1. Na2Au [I4/mmm]: r2SCAN+rVV10 formation energy -0.17 eV per atom
2. CsBi2ClF6 [Pnnm]: r2SCAN meta-GGA ε_∞ 3.07
3. Tc3C [P63/mmc]: r2SCAN meta-GGA average volume per atom 12.2 Å3/atom
4. CsIO3 [Pmn21]: G0W0@r2SCAN (with r2SCAN's spin-orbit coupling added) calculated direct bandgap E_g,dir (G0W0 with SOC) 5.09 eV, calculated difference between the direct and fundamental band gaps (G0W0+SOC) 0.00 eV